Task: estimate the RPBE//rev-vdW-DF2 result for CHCHO(ads) → HCO(ads) + CH(ads) on Ir(100).
Answer: activation barrier relative to the adsorbed reactant 0.88 eV

Q: What does RPBE//rev-vdW-DF2 give for H$_{2}$O(ads) → OH(ads) + H(ads) on Ru(10$\bar{1}$5) with 0.6 nm⁻² of preadsorbed para-cymene (1.69 nm² cell, cymene: p-cymene) (remark: the search may have missed a lower arrangement of the layer)?
A: The activation barrier relative to the adsorbed reactant is 1.03 eV and the reverse activation barrier from the separately adsorbed products is 1.77 eV.

Task: estimate the optB88-vdW//rev-vdW-DF2 result for adsorbed Cu(acac)2 → adsorbed Cu(CH$_{3}$C(O)CHC(CH$_{2}$)O)(acac) + adsorbed H on Al-terminated θ-CuAl$_{2}$(001) pre-covered by CH$_{3}$CH(CH$_{2}$)CH$_{3}$ at 1.6 nm⁻² (1.83 nm² cell, acac: acetylacetonate) (remark: the same calculation in rev-vdW-DF2 missed its lab check on clean surfaces' barriers; the surface itself rearranges; a bond is so stretched that an adsorbate may be little more than its pieces; the layer rearranges into a lower form than its reference; an adsorbed state may be short-lived; it may split as it lands; counts from the reactant's rearranged layer).
Answer: activation barrier relative to the adsorbed reactant 1.01 eV

Q: What does rev-vdW-DF2 give for the elementary step SiH$_{2}$I$_{2}$* → SiHI$_{2}$* + H* on the Ni/Si-terminated NiSi(111) surface precovered by 1.9 Me-amd nm⁻² (1.54 nm² cell, Me-amd: N,N'-dimethylacetamidinate) (remark: this method missed its lab check on clean surfaces' barriers; a pose with a barely broken bond is lower; an adsorbed state may be short-lived; it may split as it lands; the layer rearranges into a higher form than its reference, and a lower one may exist; the search may have missed a lower arrangement of the layer; getting through the layer probably has a higher barrier; only an estimate, as no saddle converged)?
A: The activation barrier relative to the adsorbed reactant is 0.19 eV.

Q: What does rev-vdW-DF2 give for the bond-breaking step MoCl$_{4}$* → MoCl$_{3}$* + chlorine adatom on molybdenum (110) with a preadsorbed NH density of 10.7 nm⁻² (slab area 1.12 × 10⁻¹⁴ cm² per cell) (remark: this method missed its lab check on clean surfaces' barriers; an adsorbed state may be short-lived)?
A: The activation barrier relative to the adsorbed reactant is 0.03 eV.

Task: estimate the optB88-vdW//rev-vdW-DF2 result for the surface dissociation step CHCCCH* + * → CHCCC* + H* on Al/Ru-terminated RuAl(110) (remark: the same calculation in rev-vdW-DF2 missed its lab check).
Answer: activation barrier relative to the adsorbed reactant 0.93 eV and transition-state energy relative to the gas-phase reactant -2.90 eV

Task: estimate the r2SCAN+rVV10//rev-vdW-DF2 result for the reaction Rh(C2H4)2(acac)* → Rh(CH3C(O)CHC(CH2)O)(C2H4)2* + H* on Rh(211) precovered with 11.2 H per nm² (1.78 nm² cell, acac: acetylacetonate) (remark: the same calculation in rev-vdW-DF2 missed its lab check on clean surfaces' barriers; the slab's lower magnetic state isn't used).
Answer: activation barrier relative to the adsorbed reactant 0.30 eV